Relaxed structures from a DFT study of N on As's site at the Ga core of the 90° Shockley partial in GaAs (F-43m)

They can include metastable forms and reference structures, such as a clean host or a free molecule. Learned potentials proposed many of the starting structures, and made any amorphous part.

The defect in the dipole's cell (As287Ga288N), relaxed in r2SCAN:
576
Lattice="19.6274 -19.6999 0.0151 21.968 19.6999 -0.0305 0 0 16.0337" pbc="T T T"
As 20.439 -16.823 0.01
Ga 22.734 -15.997 0.011
As 15.681 -13.526 0.01
As 22.627 -13.539 0.007
Ga 18.003 -12.703 0.011
As 10.98 -10.248 0.021
As 17.969 -10.241 0.007
Ga 20.292 -9.431 0.005
As 20.326 -6.973 0.004
As 27.202 -6.993 0
Ga 22.644 -6.153 0.002
Ga 29.508 -6.211 0.019
Ga 8.594 -6.114 0.015
As 29.563 -3.751 0.013
As 8.502 -3.659 0.016
As 22.765 -3.693 -0.001
Ga 3.807 -2.87 0.014
Ga 18.197 -2.857 -0.004
Ga 25.084 -2.866 -0.007
As 18.53 -0.417 -0.004
Ga 1.109 0.417 0.021
As 35.446 2.829 0.003
As 21.111 2.864 -0.004
N 14.32 3.041 0.013
Ga 16.23 3.62 0.008
Ga 23.447 3.705 -0.007
Ga 37.76 3.715 -0.013
As 16.639 6.085 0.011
As 30.598 6.107 0.03
As 23.57 6.158 -0.002
Ga 18.944 6.926 0
Ga 25.901 6.973 0.002
Ga 32.936 6.963 -0.001
As 12.136 9.411 -0.011
As 18.993 9.391 0.004
As 25.941 9.434 -0.002
Ga 14.431 10.205 0.026
Ga 21.293 10.237 -0.006
Ga 28.267 10.261 0.01
As 21.269 12.7 -0.009
As 28.244 12.725 -0.006
Ga 16.688 13.463 -0.009
Ga 23.573 13.533 -0.012
As 23.469 15.992 -0.022
Ga 18.849 16.8 -0.02
As 3.45 -0.418 0.077
Ga 7.945 0.399 0.066
Ga 30.579 3.62 0.085
As 14.404 12.644 0.069
Ga 31.872 -3.019 0.216
Ga 13.925 1.011 0.223
As 32.429 -0.628 0.724
Ga 11.681 0.701 1.266
As 34.723 -0.616 1.742
Ga 13.365 3.73 1.681
As 12.245 -3.562 1.843
Ga 12.18 -6.043 1.94
Ga 14.672 -2.736 1.938
As 28.79 -0.48 1.949
Ga 24.322 0.423 1.931
As 17.596 2.865 1.946
As 11.042 3.002 1.853
Ga 8.707 7.008 1.94
As 16.986 -16.813 2.012
Ga 19.293 -15.981 2.016
As 19.173 -13.528 2.012
As 26.05 -13.508 1.989
Ga 14.473 -12.738 2.016
Ga 21.481 -12.714 2.01
As 14.467 -10.255 2.008
As 21.442 -10.259 2.007
As 28.308 -10.261 1.989
Ga 30.619 -9.518 2.005
Ga 9.815 -9.384 2.029
Ga 16.801 -9.421 2.013
Ga 23.744 -9.435 2.008
As 30.608 -7.09 2.011
As 23.771 -6.982 2.006
As 9.829 -6.892 2.014
As 16.839 -6.949 2.014
Ga 26.076 -6.178 2.002
Ga 19.179 -6.147 2.01
As 5.023 -3.671 2.026
As 19.306 -3.687 2.014
As 26.167 -3.72 1.998
Ga 35.105 -3.036 2.008
Ga 21.644 -2.858 2.001
Ga 28.471 -2.939 2.014
As 21.969 -0.411 1.982
As 15.181 -0.302 1.972
Ga 17.489 0.41 2.03
Ga 39.274 0.433 1.972
As 4.249 2.871 2.001
As 24.617 2.871 1.985
Ga 34.155 3.578 2.009
Ga 19.928 3.694 1.962
Ga 26.994 3.668 1.998
Ga 6.505 3.751 1.964
As 20.103 6.143 2.001
As 27.08 6.137 2
As 34.1 6.079 1.995
As 13.309 6.168 1.951
Ga 29.43 6.945 2.04
Ga 15.577 6.993 1.999
Ga 22.415 6.979 1.999
As 15.582 9.423 2.025
As 22.46 9.437 2
As 29.459 9.433 2.014
Ga 17.87 10.236 2.006
Ga 24.776 10.267 2
As 17.831 12.684 2.006
As 24.756 12.728 1.995
Ga 20.114 13.521 1.995
Ga 27.075 13.568 2
As 20.004 15.976 1.983
Ga 22.284 16.816 1.98
As 21.96 19.274 1.985
Ga 32.891 -6.306 2.116
Ga 7.344 -2.794 2.062
Ga 4.654 0.421 2.063
As 31.704 2.773 2.138
As 32.854 -3.874 2.24
As 7.039 -0.34 2.199
Ga 31.032 0.396 2.454
As 11.786 -0.332 3.589
Ga 11.2 -2.722 3.893
As 38.077 -0.428 3.915
Ga 27.643 0.4 3.904
Ga 35.693 0.417 3.881
As 14.277 2.884 3.863
Ga 9.91 3.819 3.908
As 9.854 6.24 3.939
As 20.447 -16.821 4.02
Ga 22.742 -15.995 4.023
As 15.678 -13.538 4.015
As 22.624 -13.544 4.015
Ga 18.002 -12.711 4.015
Ga 24.917 -12.724 4.009
As 10.98 -10.256 4.025
As 17.971 -10.25 4.012
As 24.868 -10.278 4.009
Ga 27.164 -9.483 4
Ga 13.305 -9.378 4.003
Ga 20.293 -9.438 4.012
As 20.328 -6.98 4.009
As 27.16 -7.049 4.007
As 13.324 -6.888 3.979
Ga 29.47 -6.343 4.015
Ga 22.642 -6.155 4.008
Ga 15.673 -6.073 4.004
Ga 8.674 -5.994 4.025
As 29.461 -3.926 4.003
As 36.236 -3.771 4.031
As 22.761 -3.699 4.003
As 15.763 -3.595 4
As 8.705 -3.486 4.026
Ga 3.784 -2.877 4.019
Ga 25.075 -2.878 3.999
Ga 18.156 -2.84 4.01
As 3.448 -0.421 4.018
As 25.344 -0.424 3.973
Ga 1.131 0.423 3.995
Ga 14.084 0.42 4.018
Ga 20.861 0.423 4.016
As 28.138 2.826 4.025
As 21.094 2.875 3.973
As 35.417 2.86 3.997
As 7.622 2.996 3.973
Ga 16.568 3.672 3.998
Ga 23.441 3.7 3.98
Ga 37.758 3.704 3.98
As 16.675 6.133 4.005
As 23.579 6.161 3.997
Ga 32.938 6.95 4.008
Ga 12.164 6.954 3.971
Ga 18.968 6.958 4.008
Ga 25.913 6.985 3.999
As 12.145 9.396 3.992
As 19.008 9.411 4.007
As 25.963 9.456 3.999
Ga 14.439 10.187 4.038
Ga 21.303 10.248 4.006
Ga 28.295 10.303 4.008
As 21.27 12.705 4
As 28.305 12.788 3.998
Ga 16.688 13.477 4.018
Ga 23.57 13.532 3.996
As 23.455 15.987 3.987
Ga 18.851 16.818 3.98
As 18.518 -0.402 4.069
Ga 30.562 3.612 4.132
As 30.592 6.099 4.073
As 14.422 12.617 4.079
Ga 31.669 -3.047 4.244
Ga 8.081 0.599 4.283
As 31.152 -0.642 4.772
Ga 10.327 0.596 5.3
As 28.849 -0.628 5.765
As 34.776 -0.48 5.928
Ga 39.253 0.422 5.93
As 10.953 2.917 5.9
Ga 13.237 3.71 5.927
As 16.967 -16.821 6.018
Ga 19.282 -15.992 6.024
As 19.165 -13.534 6.024
As 26.057 -13.511 6.023
Ga 14.508 -12.695 6.019
Ga 21.477 -12.722 6.022
As 21.434 -10.266 6.02
As 28.316 -10.265 6.003
As 14.484 -10.226 6.004
Ga 30.626 -9.516 6.018
Ga 9.814 -9.388 6.028
Ga 16.813 -9.405 6.01
Ga 23.738 -9.446 6.013
As 30.612 -7.08 6.034
As 23.757 -6.996 6.015
As 9.827 -6.896 6.026
As 16.846 -6.94 5.998
Ga 26.063 -6.208 6.014
Ga 19.186 -6.145 6.01
Ga 12.173 -6.037 6
As 26.127 -3.761 6.014
As 5.002 -3.697 6.014
As 19.311 -3.691 6.003
As 12.227 -3.547 5.992
Ga 28.428 -3.035 5.99
Ga 21.648 -2.86 6.006
Ga 35.078 -2.946 6.018
Ga 7.31 -2.808 6.01
Ga 14.639 -2.762 6.046
As 21.981 -0.413 6.011
Ga 24.298 0.439 5.995
As 4.26 2.878 6.009
As 17.682 2.866 6.011
As 24.59 2.885 5.997
Ga 6.533 3.749 6.008
Ga 19.997 3.687 6.001
Ga 26.954 3.697 5.996
Ga 34.231 3.693 6.039
As 20.116 6.146 6.009
As 13.266 6.153 5.987
As 27.067 6.159 6.012
As 34.153 6.157 6.011
Ga 8.72 6.999 5.967
Ga 15.562 6.954 6.014
Ga 22.425 6.975 6.004
Ga 29.412 6.974 6.047
As 15.576 9.396 6.039
As 22.465 9.434 6.007
As 29.453 9.452 6.021
Ga 17.868 10.219 6.012
Ga 24.78 10.257 6.004
As 17.839 12.666 6.011
As 24.75 12.717 5.999
Ga 20.116 13.529 6.002
Ga 27.066 13.549 5.996
As 20.006 15.988 5.989
Ga 22.289 16.827 5.99
As 21.98 19.288 5.967
Ga 32.9 -6.298 6.093
As 6.758 -0.398 6.094
Ga 4.478 0.414 6.054
Ga 17.325 0.422 6.068
As 32.867 -3.862 6.173
As 14.932 -0.315 6.179
As 31.902 2.825 6.154
Ga 32.548 0.442 6.46
As 10.213 -0.384 7.621
Ga 10.817 -2.77 7.906
As 25.499 -0.419 7.938
Ga 27.891 0.417 7.898
Ga 35.93 0.392 7.884
Ga 9.893 3.763 7.93
As 20.452 -16.82 8.028
Ga 22.752 -15.997 8.03
As 15.681 -13.525 8.027
As 22.635 -13.54 8.026
Ga 18.002 -12.697 8.028
Ga 24.921 -12.688 8.019
As 10.977 -10.247 8.037
As 17.965 -10.233 8.023
As 24.888 -10.243 8.018
Ga 13.311 -9.405 8.011
Ga 20.29 -9.429 8.022
Ga 27.194 -9.448 8.011
As 20.321 -6.969 8.022
As 27.206 -7 8.019
As 13.352 -6.931 7.984
Ga 29.515 -6.229 8.037
Ga 8.595 -6.111 8.032
Ga 15.7 -6.123 8.013
Ga 22.64 -6.149 8.019
As 29.566 -3.764 8.03
As 36.228 -3.796 8.005
As 8.505 -3.656 8.031
As 15.826 -3.667 8.007
As 22.758 -3.688 8.017
Ga 3.814 -2.863 8.031
Ga 18.188 -2.863 8.014
Ga 25.079 -2.862 8.009
As 18.534 -0.421 8.013
As 38.227 -0.435 7.967
Ga 1.114 0.418 8.04
Ga 20.852 0.423 7.998
As 35.446 2.829 8.021
As 7.648 2.875 8.001
As 21.127 2.872 8.013
As 28.164 2.858 7.983
As 14.35 3.009 8.01
Ga 16.631 3.75 8.017
Ga 23.456 3.707 8.01
Ga 37.76 3.716 8.005
As 30.594 6.107 8.047
As 9.85 6.196 7.965
As 16.709 6.184 8.024
As 23.573 6.162 8.015
Ga 12.147 6.964 7.996
Ga 19.001 6.99 8.016
Ga 25.903 6.976 8.019
Ga 32.934 6.963 8.016
As 12.141 9.395 8.006
As 19.022 9.437 8.02
As 25.943 9.437 8.015
Ga 14.433 10.197 8.044
Ga 21.318 10.265 8.011
Ga 28.269 10.263 8.027
As 21.28 12.72 8.007
As 28.246 12.727 8.01
Ga 16.687 13.461 8.008
Ga 23.583 13.545 8.004
As 23.476 16.001 7.995
Ga 18.849 16.799 7.997
As 3.457 -0.411 8.097
Ga 7.924 0.395 8.072
Ga 30.572 3.621 8.101
As 14.405 12.637 8.086
Ga 31.872 -3.023 8.233
Ga 13.894 0.626 8.271
As 32.428 -0.631 8.741
Ga 11.658 0.597 9.316
As 34.722 -0.618 9.759
As 12.241 -3.561 9.864
As 10.986 2.916 9.921
As 16.989 -16.812 10.027
Ga 19.297 -15.98 10.03
As 19.174 -13.526 10.027
As 26.06 -13.512 10.011
Ga 14.471 -12.736 10.032
Ga 21.483 -12.714 10.026
As 14.464 -10.251 10.024
As 21.442 -10.258 10.022
As 28.316 -10.274 10.013
Ga 30.631 -9.543 10.035
Ga 9.813 -9.385 10.046
Ga 16.798 -9.414 10.033
Ga 23.746 -9.436 10.022
As 30.614 -7.109 10.033
As 23.77 -6.983 10.02
As 9.828 -6.893 10.031
As 16.832 -6.941 10.04
Ga 26.076 -6.177 10.016
Ga 19.175 -6.144 10.028
Ga 12.177 -6.042 9.957
As 5.028 -3.667 10.043
As 19.299 -3.685 10.035
As 26.166 -3.72 10.012
Ga 35.105 -3.039 10.026
Ga 21.638 -2.854 10.02
Ga 28.471 -2.941 10.026
Ga 14.681 -2.791 9.995
As 28.789 -0.481 9.962
As 21.966 -0.405 10.003
Ga 17.504 0.413 10.044
Ga 24.319 0.427 9.95
Ga 39.276 0.433 9.989
As 4.27 2.873 10.025
As 17.703 2.869 10.022
As 24.606 2.875 10.015
Ga 34.153 3.578 10.024
Ga 6.533 3.748 9.996
Ga 20.003 3.699 10.024
Ga 26.986 3.669 10.02
Ga 13.22 3.812 10.039
As 27.078 6.138 10.019
As 34.099 6.079 10.011
As 13.279 6.227 10.027
As 20.12 6.153 10.022
Ga 8.722 6.993 9.973
Ga 15.58 6.979 10.034
Ga 22.426 6.987 10.021
As 15.583 9.415 10.045
As 22.468 9.445 10.018
As 29.458 9.433 10.031
Ga 17.87 10.238 10.026
Ga 24.783 10.272 10.018
As 17.832 12.686 10.024
As 24.76 12.733 10.012
Ga 20.116 13.524 10.013
Ga 27.079 13.572 10.018
As 20.006 15.978 10.001
Ga 22.286 16.818 9.997
As 21.963 19.276 10.004
Ga 32.892 -6.312 10.133
Ga 7.351 -2.79 10.08
As 15.213 -0.383 10.065
Ga 4.665 0.423 10.086
Ga 29.428 6.945 10.058
As 7.052 -0.335 10.224
As 31.701 2.773 10.153
As 32.855 -3.879 10.257
Ga 31.031 0.396 10.468
As 11.776 -0.36 11.651
Ga 11.196 -2.743 11.928
As 38.076 -0.429 11.931
Ga 27.644 0.4 11.918
Ga 35.693 0.417 11.896
As 20.448 -16.821 12.034
Ga 22.743 -15.996 12.038
As 15.677 -13.537 12.03
As 22.625 -13.545 12.031
Ga 18.002 -12.711 12.03
Ga 24.917 -12.725 12.026
As 10.98 -10.256 12.042
As 17.971 -10.25 12.028
As 24.868 -10.278 12.024
Ga 27.164 -9.483 12.014
Ga 13.304 -9.378 12.021
Ga 20.293 -9.438 12.026
As 20.328 -6.98 12.025
As 27.16 -7.049 12.02
As 13.322 -6.887 11.998
Ga 29.47 -6.343 12.027
Ga 22.642 -6.155 12.022
Ga 15.672 -6.074 12.046
Ga 8.673 -6 12.043
As 29.461 -3.926 12.016
As 36.236 -3.772 12.049
As 22.761 -3.699 12.017
As 8.703 -3.493 12.047
Ga 3.787 -2.877 12.035
Ga 25.075 -2.878 12.013
Ga 18.154 -2.839 12.037
As 3.456 -0.421 12.038
As 25.344 -0.424 11.989
Ga 1.136 0.422 12.014
Ga 20.864 0.423 12.042
As 28.138 2.826 12.042
As 35.416 2.86 12.011
As 7.633 3.001 12.03
Ga 16.563 3.669 12.02
Ga 23.44 3.7 12.028
Ga 37.757 3.704 11.993
Ga 9.941 3.78 11.984
As 16.672 6.13 12.04
As 9.862 6.211 11.976
As 23.579 6.161 12.022
Ga 32.938 6.95 12.025
Ga 18.965 6.957 12.023
Ga 25.913 6.984 12.021
As 12.144 9.391 12.049
As 19.006 9.41 12.025
As 25.962 9.455 12.019
Ga 21.302 10.248 12.022
Ga 28.295 10.301 12.027
As 21.27 12.704 12.018
As 28.304 12.785 12.016
Ga 16.687 13.475 12.037
Ga 23.571 13.532 12.013
As 23.457 15.987 12.004
Ga 18.85 16.817 11.997
As 15.76 -3.596 12.068
As 18.522 -0.4 12.091
Ga 14.076 0.415 12.059
As 14.27 2.883 12.092
As 21.092 2.877 12.052
Ga 30.562 3.612 12.149
As 30.592 6.099 12.089
Ga 12.162 6.947 12.059
Ga 14.439 10.182 12.059
As 14.422 12.613 12.097
Ga 31.669 -3.047 12.259
Ga 8.097 0.606 12.318
As 31.153 -0.642 12.786
Ga 10.338 0.596 13.359
As 28.85 -0.627 13.778
As 34.776 -0.48 13.944
Ga 39.252 0.422 13.944
As 16.964 -16.821 14.032
Ga 19.279 -15.993 14.037
As 19.163 -13.536 14.038
As 26.051 -13.507 14.044
Ga 14.509 -12.696 14.035
Ga 21.474 -12.723 14.036
As 21.433 -10.266 14.034
As 28.311 -10.261 14.018
As 14.484 -10.228 14.021
Ga 30.614 -9.494 14.046
Ga 9.816 -9.388 14.046
Ga 16.815 -9.412 14.03
Ga 23.736 -9.446 14.027
As 23.756 -6.996 14.029
As 9.829 -6.897 14.044
As 16.852 -6.95 14.025
Ga 26.061 -6.207 14.027
Ga 19.189 -6.147 14.028
Ga 12.176 -6.042 14.023
As 26.128 -3.76 14.027
As 5 -3.7 14.031
As 19.317 -3.693 14.022
As 12.226 -3.552 14.025
Ga 28.427 -3.033 14.002
Ga 21.653 -2.865 14.024
Ga 35.078 -2.945 14.035
Ga 7.309 -2.814 14.03
As 21.986 -0.419 14.032
Ga 24.302 0.435 14.014
As 4.247 2.875 14.031
As 11.043 2.898 13.988
As 24.601 2.881 14.027
Ga 26.962 3.696 14.019
Ga 6.513 3.752 14.037
As 20.097 6.138 14.03
As 27.069 6.157 14.031
As 34.153 6.157 14.027
Ga 8.714 7.002 13.984
Ga 22.414 6.968 14.026
As 22.457 9.427 14.025
As 29.454 9.451 14.039
Ga 17.864 10.212 14.032
Ga 24.774 10.253 14.023
As 17.838 12.66 14.029
As 24.747 12.712 14.016
Ga 20.113 13.525 14.02
Ga 27.064 13.545 14.014
As 20.005 15.985 14.007
Ga 22.287 16.825 14.006
As 21.978 19.286 13.981
As 30.606 -7.063 14.054
Ga 32.899 -6.294 14.109
Ga 14.62 -2.715 14.109
As 6.774 -0.402 14.122
Ga 4.488 0.411 14.077
Ga 17.32 0.428 14.079
As 17.568 2.873 14.09
Ga 19.919 3.686 14.064
Ga 34.233 3.693 14.054
As 13.286 6.079 14.069
Ga 15.55 6.954 14.053
Ga 29.414 6.974 14.066
As 15.572 9.394 14.059
As 32.867 -3.859 14.189
As 14.921 -0.234 14.241
As 31.905 2.825 14.168
Ga 13.395 3.602 14.314
Ga 32.549 0.442 14.475
As 10.246 -0.388 15.665
Ga 10.815 -2.778 15.937
Ga 27.896 0.414 15.915
Ga 35.93 0.392 15.899
Ga 9.871 3.778 15.929
Ga 24.91 -12.682 16.034
As 24.881 -10.238 16.033
Ga 13.314 -9.409 16.03
Ga 27.185 -9.441 16.023
As 13.355 -6.936 16.004
Ga 15.7 -6.122 16.03
As 36.228 -3.795 16.022
As 15.834 -3.661 16.025
As 25.504 -0.424 15.955
As 38.227 -0.435 15.982
Ga 20.847 0.414 16.014
As 7.639 2.876 16.019
As 28.175 2.855 16
As 9.85 6.211 15.976
Ga 12.151 6.986 16.012
